First-principles data

Formula, Case, Theory, Remark, "Infrared intensity lost (per cell, as that of one line of the same height) [km/mol]"
α-cristobalite SiO2(101) with 4.9 single silanols per nm², "loss peak (mostly the scissor of OH2 bonded to Y) in the infrared difference spectrum (after less before, reacting groups only, field normal to the surface, 20 cm-1 line width) of the step Y-O-H* + HfCl4 → Y-O-HfCl3* + HCl (earlier: YCp3 binds at O-H and loses Cp as CpH, then H2O replaces the grafted group's Cp with OH, releasing CpH (twice)), 1.6 nm² cell", r2SCAN+rVV10, "not checked against measurements; one OH had gained or lost an atom beforehand, which the equation doesn't show; noisy force constants; the product may have lower forms", 23